{"formula": "bare a-HfO₂", "case": "reaction MoO2Cl2 → MoO2Cl* + Cl* at a full inhibitor layer of aniline (bound by aniline → C6H6N* + H*; 1.7 per nm²), 1.19 nm² periodic slab, gas held at 10 Pa", "xc": "transition-state theory on rev-vdW-DF2//r²SCAN+rVV10", "remark": "not checked against measurements; from a constrained structure, not a true saddle; in the adsorbed product the ligand only bridges to the surface; no saddle was found; one patch of a glass that a learned potential made; the product can fall back, so it assumes a further step that takes 1 s; with estimated vibrations", "log10 of net reaction events per site per second at 250 °C, disregarding competing reactions": -5.7, "log10 of net reaction events per site per second at 400 °C, disregarding competing reactions": -7.4, "log10 of net reaction events per site per second at 550 °C, disregarding competing reactions": -8.4}
{"formula": "a-SiO₂/O-Co(C₅H₅)* with 4.1 OH nm⁻², formed via O-H* + CoCp2 → O-Co(C₅H₅)* + CpH", "case": "reaction Co(C5H5)* + H2 → CoH(C5H5)* + H* (with that H on an atom that held the fragment), in-plane cell area 1.45 nm²", "xc": "ωB97M-V//r²SCAN+rVV10", "remark": "not checked against measurements; one patch of a glass that a learned potential made; the precursor's own reaction is doubtful; the slab has a lower form", "energy of the adsorbed products relative to the separated reactants [eV]": 0.66}
{"formula": "TiN (100), bare", "case": "reaction Ru(EtCp)(NC4H4) → C11H12NRu* + H* (by C-H scission, on the surface's metal atoms; Ru(EtCp)(NC4H4) = (ethylcyclopentadienyl)(pyrrolyl)ruthenium) at a full inhibitor layer of acetic acid (bound by AcOH → C2H3O2* + ½ H2; 5.6 per nm²), less one molecule per cell,, 1.78 nm² periodic slab, gas held at 10 Pa", "xc": "transition-state theory on r²SCAN+rVV10", "remark": "not checked against measurements; assumes that the H is carried off; from a constrained structure, not a true saddle; its electronic state is in doubt; other bonds change too; with estimated vibrations", "log10 of net reaction events per site per second at 150 °C, disregarding competing reactions": -7.2, "log10 of net reaction events per site per second at 250 °C, disregarding competing reactions": -3.9, "log10 of net reaction events per site per second at 350 °C, disregarding competing reactions": -3.3}
{"formula": "W(110) (clean surface)", "case": "MoCl5 adsorbed on a full inhibitor layer of phenol (bound by phenol → C6H5O* + ½ H2; 2.7 per nm²), less one molecule per cell,, in-plane cell area 1.48 nm²", "xc": "optB88-vdW//r²SCAN+rVV10", "remark": "not checked against measurements", "molecular adsorption energy (negative if bound) [eV]": -4.05}
{"formula": "Ru(0001) (clean surface)", "case": "reaction Ru(EtCp)2 → C14H17Ru* + H* (by C-H scission; Ru(EtCp)2 = bis(ethylcyclopentadienyl)ruthenium) at a full inhibitor layer of FC6H4NH2 (bound by FC6H4NH2 → C6H5NF* + ½ H2; 2.5 per nm²), in-plane cell area 1.57 nm²", "xc": "optB88-vdW//r²SCAN+rVV10", "remark": "not checked against measurements", "ETS relative to the separated reactants [eV]": 0.47, "ΔE‡ (from the adsorbed state) [eV]": 1.48, "change in transition-state energy due to the inhibitor (inhibited − uninhibited, most favorable site on each) [eV]": 2.14, "energy of the adsorbed products relative to the separated reactants [eV]": -0.28}
{"formula": "Cu(111) (clean surface)", "case": "reaction Ru(C6H6)(chd) → C12H13Ru* + H* (by C-H scission; Ru(C6H6)(chd) = (benzene)(1,3-cyclohexadiene)ruthenium) at a full inhibitor layer of butanethiol (bound by BuSH → C4H9S* + ½ H2; 6.1 per nm²), in-plane cell area 1.48 nm²", "xc": "r²SCAN+rVV10", "remark": "not checked against measurements; a surface atom is drawn up, over an unknown barrier; from a constrained structure, not a true saddle", "ETS relative to the separated reactants [eV]": 4.61, "ΔE‡ (from the adsorbed state) [eV]": 4.99, "change in transition-state energy due to the inhibitor (inhibited − uninhibited, most favorable site on each) [eV]": 4.63}